dissociation of adsorbed NH2 into adsorbed NH and H on Ru(10-11) by r²SCAN+rVV10//rev-vdW-DF2 (remark: not checked against measurements) -> ΔrE for separately adsorbed species -0.74 eV
ligand-dissociation step Mo(cyclo[CCHCHCHCHCH])* ⟶ Mo* + cyclo[CCHCHCHCHCH]* at the Mo(321) surface by optB88-vdW//rev-vdW-DF2 (remark: this method puts whole depositions too far uphill) -> ΔrE for separately adsorbed species 0.35 eV
amorphous SiO2 with 4.1 F per nm², reaction F* + HfCp(NMe2)3 → NMe2* + Hf(C5H5)F(NMe2)2 (HfCp(NMe2)3 = (cyclopentadienyl)tris(dimethylamido)hafnium), 1.45 nm² cell by optB88-vdW//r²SCAN+rVV10 (remark: not checked against measurements; one patch of a glass that a learned potential made; the slab has a lower form) -> reaction energy from the separated reactants to the adsorbed products -1.50 eV, reaction energy from the separated reactants to the separated products -0.67 eV, desorption energy of the gaseous by-product 0.83 eV